Compound	Case	Method	Result
aqueous [SnF4]²⁻	seesaw, singlet	ωB97M-V/SMD//B3LYP-D4 with no outer waters	HOMO energy -8.218 eV; lowest virtual orbital energy εL (possibly a diffuse state) 1.286 eV; implicit solvation energy -878.1 kJ mol⁻¹; dipole moment (origin at the center of mass) 6.13 D
aqueous [Sn(HO2)(OH)3(H2O)2]	octahedral, singlet, ligand bound by 1 O, protonated at O; ligand, in any protonation state: peroxide	ωB97M-V/SMD//B3LYP-D4 with no outer waters	HOMO energy -10.111 eV; lowest virtual orbital energy εL (possibly a diffuse state) 0.241 eV; implicit solvation energy -176.2 kJ mol⁻¹; dipole moment μ 11.51 D
[In(C2HO4)(H2O)6]2+ (solvent: water)	pentagonal bipyramidal, singlet, ligand bound by 1 carboxyl O, protonated at carboxyl O; ligand, in any protonation state: oxalate	ωB97M-V/SMD//B3LYP-D4 with no outer waters	HOMO energy -10.763 eV; lowest virtual orbital energy εL (possibly a diffuse state) -0.055 eV; implicit solvation energy -1026.7 kJ mol⁻¹; dipole moment (origin at the center of mass) 23.82 D
aqueous [SnCl4]²⁻	distorted seesaw, singlet	ωB97M-V/SMD//B3LYP-D4 with no outer waters	HOMO energy -7.841 eV; lowest virtual orbital energy εL (possibly a diffuse state) 0.774 eV; implicit solvation energy -684.0 kJ mol⁻¹; dipole moment (origin at the center of mass) 3.88 D
C3H6NO2S⁻ in water	singlet, protonated at thiol S; ligand, in any protonation state: L-cysteinate	ωB97M-V/SMD//B3LYP-D4 with no outer waters	HOMO energy -8.925 eV; lowest virtual orbital energy εL (possibly a diffuse state) 0.989 eV; implicit solvation energy -290.7 kJ mol⁻¹; dipole moment (origin at the center of mass) 11.47 D
[Al(C3H7NO2)(OH)(H2O)4]2+ (solvent: water)	octahedral, singlet, ligand bound by 1 carboxyl O, protonated at amine N; ligand, in any protonation state: β-alaninate	ωB97M-V/SMD//B3LYP-D4 with no outer waters	HOMO energy -10.711 eV; lowest virtual orbital energy εL (possibly a diffuse state) 0.390 eV; implicit solvation energy -868.2 kJ mol⁻¹; dipole moment (origin at the center of mass) 11.54 D
[Si(OH)4] in water	singlet, tetrahedral structure	ωB97M-V/SMD//B3LYP-D4 with no outer waters	HOMO energy -11.396 eV; lowest virtual orbital energy εL (possibly a diffuse state) 0.559 eV; implicit solvation energy -68.9 kJ mol⁻¹; dipole moment μ 0.03 D
[Ni(C7H5N2)(H2O)5]⁺ dissolved in water	octahedral, triplet, ligand bound by 1 ring N; ligand, in any protonation state: benzimidazole	ωB97M-V/SMD//B3LYP-D4 with no outer waters	HOMO energy -8.168 eV; lowest virtual orbital energy εL (possibly a diffuse state) 0.496 eV; implicit solvation energy -398.5 kJ mol⁻¹; dipole moment (origin at the center of mass) 19.76 D